AcH2 (Fm-3m): theory against experiment

Density
- calculated, r²SCAN: 7.34 g/cm³
- expt.: 8.35 g/cm³ (CaF2 type, hydrogen content uncertain, AcH2+x, X-ray diffraction)

Lattice constant a
- calculated, r²SCAN: 5.919 Å
- expt.: 5.67 Å (CaF2 type, hydrogen content uncertain, AcH2+x, X-ray diffraction)